compound; system; theory; remark; lower limit of log10 of the uptake rate on Ru(0001) over that on Al2O3 (150 °C); upper limit of log10 of the uptake rate on Ru(0001) over that on Al2O3 (150 °C)
bare Ru(0001) versus amorphous Al2O3 with 7.2 OH per nm²; "initial uptake of tricarbonyl(trimethylenemethane)ruthenium after the inhibitor aniline (100 Pa; a full layer wherever it stays), precursor at 10 Pa"; transition-state theory on r²SCAN+rVV10 (no better than guessing on published processes); "this method missed its lab check on sticking probabilities; first steps on ideal surfaces, not a film's selectivity; one patch of a glass that a learned potential made; the limits are for a further step that takes 1 s or no time; the slab has a lower form; this approach missed its lab check on selectivity; uptake on Ru(0001) may be too high"; 8.6; 10.9